Simulation summary

SrF$_{2}$(110) [Fm$\bar{3}$m] on a La$_{2}$O$_{3}$(110) [Ia$\bar{3}$] substrate by r²SCAN+rVV10 with HSE06 band edges => band offset VBM(film) − VBM(substrate) -3.32 eV, band offset CBM(film) − CBM(substrate) 0.84 eV
P-3m1 CaCd2As2(0001) on Pa-3 RuTe2(111) by r²SCAN+rVV10 with HSE06 band edges => band offset VBM(film) − VBM(substrate) 0.47 eV, band offset CBM(film) − CBM(substrate) 0.67 eV
InGaO$_{3}$(10$\bar{1}$0) [P6$_{3}$/mmc] on a SrGd$_{2}$O$_{4}$(100) [Pnma] substrate by r²SCAN+rVV10 with HSE06 band edges (remark: 4f levels left out) => band offset VBM(film) − VBM(substrate) -0.59 eV, band offset CBM(film) − CBM(substrate) -2.38 eV
YScO$_{3}$(100) [Pnma] on a Rb$_{2}$S$_{3}$(100) [Cmc2$_{1}$] substrate by r²SCAN+rVV10 with HSE06 band edges => band offset VBM(film) − VBM(substrate) -1.75 eV, band offset CBM(film) − CBM(substrate) 2.16 eV
RuSi(100) [P2$_{1}$3] on a SnSe$_{2}$(0001) [P$\bar{3}$m1] substrate by r²SCAN+rVV10 with HSE06 band edges => band offset VBM(film) − VBM(substrate) 0.79 eV, band offset CBM(film) − CBM(substrate) 0.22 eV
InP(110) [F$\bar{4}$3m] on a HgCdTe$_{2}$(100) [P$\bar{4}$m2] [zincblende (110)] substrate by r²SCAN+rVV10 with HSE06 band edges => band offset VBM(film) − VBM(substrate) -0.12 eV, band offset CBM(film) − CBM(substrate) 0.83 eV
AlAs(100) [F$\bar{4}$3m] on a SrBi$_{2}$Ta$_{2}$O$_{9}$(100) [Cmc2$_{1}$] substrate by r²SCAN+rVV10 with HSE06 band edges => band offset VBM(film) − VBM(substrate) 2.62 eV, band offset CBM(film) − CBM(substrate) 0.87 eV
LaAlO$_{3}$(01$\bar{1}$2) [R$\bar{3}$c] on a SrTiO$_{3}$(100) [Pm$\bar{3}$m] substrate, lattice match 3 by r²SCAN+rVV10 with dielectric-dependent hybrid r²SCAN band edges (remark: this method missed its lab check) => band offset VBM(film) − VBM(substrate) 0.10 eV, band offset CBM(film) − CBM(substrate) 2.54 eV [experimental value: the interface of SrTiO3 with LaAlO3: valence band offset 0.15 eV (LaAlO3's edge is the higher)]
MgSiAs$_{2}$(110) [I$\bar{4}$2d] on a MgGeAs$_{2}$(110) [I$\bar{4}$2d] substrate by r²SCAN+rVV10 with HSE06 band edges (remark: not checked against measurements) => band offset VBM(film) − VBM(substrate) -0.23 eV, band offset CBM(film) − CBM(substrate) 0.01 eV
P212121 Ag2GeO3(011) on P-4m2 InGaSb2(100) [zincblende (110)] by r²SCAN+rVV10 with HSE06 band edges => band offset VBM(film) − VBM(substrate) -1.38 eV, band offset CBM(film) − CBM(substrate) -0.25 eV
LaAlO$_{3}$(100) [Pm$\bar{3}$m] on a Cu$_{3}$NbS$_{4}$(100) [P$\bar{4}$3m] substrate by r²SCAN+rVV10 with HSE06 band edges => band offset VBM(film) − VBM(substrate) -1.60 eV, band offset CBM(film) − CBM(substrate) 0.69 eV
CaPtO$_{3}$(110) [Cmcm] on a La$_{2}$Zr$_{2}$O$_{7}$(110) [Fd$\bar{3}$m] substrate by r²SCAN+rVV10 with HSE06 band edges => band offset VBM(film) − VBM(substrate) 1.22 eV, band offset CBM(film) − CBM(substrate) -1.22 eV
GeTe(100) [Fm$\bar{3}$m] on a ZrO$_{2}$(111) [Fm$\bar{3}$m] substrate by r²SCAN+rVV10 with HSE06 band edges => band offset VBM(film) − VBM(substrate) 4.24 eV, band offset CBM(film) − CBM(substrate) -0.48 eV
La$_{3}$TaO$_{7}$(001) [Cmcm] on an YAlO$_{3}$(001) [Pnma] substrate by r²SCAN+rVV10 with HSE06 band edges => band offset VBM(film) − VBM(substrate) 0.77 eV, band offset CBM(film) − CBM(substrate) -1.65 eV
MnSe(100) [Fm$\bar{3}$m] on a CdO(100) [Fm$\bar{3}$m] substrate by r²SCAN+rVV10 with HSE06 band edges => band offset VBM(film) − VBM(substrate) 1.22 eV, band offset CBM(film) − CBM(substrate) 2.53 eV
GeO$_{2}$(110) [P4$_{2}$/mnm] on a Sr$_{3}$As$_{4}$(110) [Fdd2] substrate by r²SCAN+rVV10 with HSE06 band edges => band offset VBM(film) − VBM(substrate) -3.54 eV, band offset CBM(film) − CBM(substrate) -0.92 eV
Pbca PdS2(001) on P4/nmm Ba2OTe(001) by r²SCAN+rVV10 with HSE06 band edges => band offset VBM(film) − VBM(substrate) -0.22 eV, band offset CBM(film) − CBM(substrate) -1.73 eV
GaP(110) [F$\bar{4}$3m] on a Si(110) [Fd$\bar{3}$m] substrate by r²SCAN+rVV10 => band offset VBM(film) − VBM(substrate) -0.39 eV [experimental value: the interface of Si with GaP: valence band offset 0.8 eV (in size, (110) face, amorphous or crystalline Si on GaP(110), photoemission)]
AlGaAs$_{2}$(112) [P$\bar{4}$m2] [zincblende (110)] on a Ga$_{2}$AsP(112) [P$\bar{4}$m2] [zincblende (110)] substrate, lattice match 3 by r²SCAN+rVV10 (remark: not checked against measurements) => band offset VBM(film) − VBM(substrate) -0.05 eV, band offset CBM(film) − CBM(substrate) -0.07 eV
SiGe(110) [F$\bar{4}$3m] on a ZnGeAs$_{2}$(110) [I$\bar{4}$2d] substrate by r²SCAN+rVV10 (remark: not checked against measurements) => band offset VBM(film) − VBM(substrate) 0.18 eV, band offset CBM(film) − CBM(substrate) 0.27 eV
AlInAs$_{2}$(100) [P$\bar{4}$m2] [zincblende (110)] on an AlGaAs$_{2}$(112) [P$\bar{4}$m2] [zincblende (110)] substrate, lattice match 4 by r²SCAN+rVV10 with HSE06 band edges (remark: not checked against measurements) => band offset VBM(film) − VBM(substrate) 0.14 eV, band offset CBM(film) − CBM(substrate) -0.21 eV
PbZrO$_{3}$(100) [Pbam] on a Cu$_{2}$S(101) [P4$_{3}$2$_{1}$2] substrate by r²SCAN+rVV10 with HSE06 band edges => band offset VBM(film) − VBM(substrate) -1.36 eV, band offset CBM(film) − CBM(substrate) 0.85 eV
Ba$_{2}$CaWO$_{6}$(112) [I4/m] on a RuSb$_{2}$(010) [Pnnm] substrate by r²SCAN+rVV10 with HSE06 band edges => band offset VBM(film) − VBM(substrate) -2.95 eV, band offset CBM(film) − CBM(substrate) 0.78 eV
ZnSe(110) [F$\bar{4}$3m] on a MgSiAs$_{2}$(110) [I$\bar{4}$2d] substrate, lattice match 2 by HSE06 (remark: this method missed its lab check) => band offset VBM(film) − VBM(substrate) -0.56 eV, band offset CBM(film) − CBM(substrate) 0.03 eV
Fm-3m PbS(100) on F-43m GaN(110) by r²SCAN+rVV10 with HSE06 band edges => band offset VBM(film) − VBM(substrate) 1.58 eV
Fd-3m C(100) on Cmc21 Cs2Se3(010) by r²SCAN+rVV10 with HSE06 band edges => band offset VBM(film) − VBM(substrate) -1.35 eV, band offset CBM(film) − CBM(substrate) 2.32 eV
InGaAs$_{2}$(112) [P$\bar{4}$m2] [zincblende (110)] on an AgInS$_{2}$(110) [I$\bar{4}$2d] substrate, lattice match 2 by HSE06 (remark: not checked against measurements) => band offset VBM(film) − VBM(substrate) 0.94 eV, band offset CBM(film) − CBM(substrate) 0.07 eV
Fm-3m MgO(100) on P3121 Te(10-10) by r²SCAN+rVV10 with HSE06 band edges => band offset VBM(film) − VBM(substrate) -1.79 eV, band offset CBM(film) − CBM(substrate) 4.49 eV
AgBr(100) [Fm$\bar{3}$m] on an InGaAs$_{2}$(001) [P$\bar{4}$m2] [zincblende (100)] substrate by r²SCAN+rVV10 with HSE06 band edges => band offset VBM(film) − VBM(substrate) -1.41 eV, band offset CBM(film) − CBM(substrate) -0.03 eV
BeS(110) [F$\bar{4}$3m] on an Al$_{2}$O$_{3}$(01$\bar{1}$2) [R$\bar{3}$c] substrate by r²SCAN+rVV10 with HSE06 band edges => band offset VBM(film) − VBM(substrate) 3.02 eV, band offset CBM(film) − CBM(substrate) -1.10 eV
CaCl$_{2}$(010) [Pnnm] on a ZnSb(010) [Pbca] substrate by r²SCAN+rVV10 with HSE06 band edges => band offset VBM(film) − VBM(substrate) -3.83 eV
ZnSe(111)A [F$\bar{4}$3m] on an InSe(0001) [P$\bar{6}$m2] substrate by r²SCAN+rVV10 with HSE06 band edges => band offset VBM(film) − VBM(substrate) 0.63 eV, band offset CBM(film) − CBM(substrate) 1.87 eV